At the rev-vdW-DF2//r²SCAN+rVV10 level, the reaction GeH3SiH3(g) → GeH3* + SiH3* (dissociative adsorption; the two halves go to facing atoms of two dimer rows) at whichever two nearby dimer atoms give the lowest path (bare Ge and bare Ge) on bare Ge(001)-2×1 surface (2.56 nm² cell) (remark: r2SCAN+rVV10 missed its lab check on barriers) shows an activation energy from the adsorbed state of 0.59 eV, a ΔE_TS with reactants at infinite separation as reference of 0.08 eV, a ΔE‡_rev of 1.31 eV and an overall energy barrier (largest rise from any state to a later one) of 0.59 eV.